Task: estimate the r²SCAN with independent particles and r²SCANh's gap, at 589 nm result for tetragonal GaInZnSe4 [I-4] (gap: own, wavelength: 589, thickness: 500).
Answer: sub-direct-gap refractive index n(589 nm) 2.81 and birefringence Δn at 589 nm for a photon energy below the direct gap 0.049

Q: What does Boltzmann equation in r²SCAN+rVV10, with Al's mass set to 69.7 give for tetragonal Al4GeSb2Te [I-42m] (temperature: 300, mass of: Al, mass: 69.7)?
A: The wave-like tunneling fraction of the lattice thermal conductivity at 300 K from the Boltzmann transport equation in r2SCAN with the mass of one element altered is 0.55 %, the r2SCAN BTE 4ph share of heat-carrying phonon scattering at T = 300 K with mass substitution on one element is 11.1 %, the mean free path Λ50 at which the normalized cumulative κ_lat reaches 0.5 (r²SCAN BTE, one element's mass modified, T = 300 K) is 176.1 nm, the a-axis lattice thermal conductivity κ_lat at 300 K with mass substitution on one element (r2SCAN, phonon BTE) is 17.72 W m⁻¹ K⁻¹, the r2SCAN lattice thermal conductivity κ_lat in the b direction at 300 K from the Boltzmann transport equation with one element's mass altered is 17.72 W m⁻¹ K⁻¹ and the κph ∥ c (300 K, phonon BTE, DFT-r2SCAN, modified mass for one element) is 16.85 W m⁻¹ K⁻¹.

Q: What does Meep, on r²SCAN give for monoclinic In7Pt4La3 [C2/m]?
A: The contrast of the reticle's dense line/space pattern is 93.7 % and the reticle-induced offset in best focus between two pitches is 10.4 nm.

Measurements on GaTi2N (P63/mmc) find a density of 5.75 g/cm³ (hexagonal, from lattice parameters).
Task: estimate the r²SCAN result for hexagonal GaTi2N [P6_3/mmc].
Answer: theoretical density 5.78 g/cc, decomposition energy (negative if stable) -41 meV per atom, crystal binding energy relative to isolated atoms 5.57 eV per atom and N(EF) 0.41 per eV per atom

Q: What does r²SCAN+rVV10 give for the (101) facet of orthorhombic tellurium(VI) fluoride (TeF6) [Pnma]?
A: The surface formation energy is 0.12 J/m².

Task: estimate the HSE06+D3 result for orthorhombic Hg2Ge2AsP3 [Cmm2].
Answer: volume per atom 22.2 Å³/atom

Q: What does r²SCAN, with a whole hole give for rhombohedral Ho2SBr2 [R-3m]?
A: The cross-section σ at the first sulfur K-edge NEXAFS peak with a full 1s hole is 0.147 Mb, the position of the lowest-energy peak in the sulfur K-edge X-ray absorption spectrum calculated with a full 1s core hole is 2473.35 eV, the S K-edge energy at the first inflection point (full core hole) is 2472.7 eV and the energy of the strongest S K-edge peak (full core hole) is 2476.2 eV.

Task: estimate the phonons alone in PBEsol, at 300 K, with spin-orbit coupling result for CaPt4Si2 [P42/mnm].
Answer: electron-phonon resistivity at 300 K (SOC included) 41.30 uOhm cm and electron λ_mfp (300 K, with SOC) 5.0 nm

Q: What does r²SCAN+rVV10 give for orthorhombic tin(IV) sulfide (SnS2) [Fdd2]?
A: The magnetic moment is 0.00 Bohr magnetons per atom.

Task: estimate the Boltzmann transport with scattering in proportion to the density of states (r²SCAN's bands fitted to HSE06's, with spin-orbit coupling) result for cubic cesium titanium(IV) chloride (Cs2TiCl6) [Fm-3m].
Answer: Seebeck coefficient at 600 K and an electron concentration of 10²¹ cm⁻³ with a scattering rate proportional to the density of states -166 μV/K and p-type Seebeck coefficient S (p = 10²¹ cm⁻³, T = 600 K, τ⁻¹ ∝ DOS) 177 μV/K

Task: estimate the r²SCAN result for orthorhombic Ni3Y2Si5 [Ibam].
Answer: magnetic moment 0.00 Bohr magnetons per atom

Task: estimate the Boltzmann equation in the hybrid HSE06 result for monoclinic V4Ni2O9 [Cc].
Answer: fractional contribution of the wave-like channel to κph at T = 300 K (BTE, HSE06 force constants) 8.16 % and mean relative phonon linewidth at 300 K (HSE06) 1.6 %